| formula | system | method | remark | projectile depth at 14.3 fs [Å] | projectile depth at 16.9 fs [Å] | projectile depth at 22 fs [Å] | projectile depth at 24.5 fs [Å] | projectile depth at 27 fs [Å] | projectile depth at 32 fs [Å] |
|---|---|---|---|---|---|---|---|---|---|
| clean (100) surface of tungsten | one impact of a neutral 15 eV He atom, incidence: normal, impact parameters: 0.53 Å (first-layer W) and 1.73 Å (W, 1.5 Å deep), slab temperature: 0 K, depth origin: topmost host atom, positive downward | r²SCAN molecular dynamics | one trajectory, not a mean | -1.18 | -1.51 | -2.20 | -2.56 | -2.92 | -3.64 |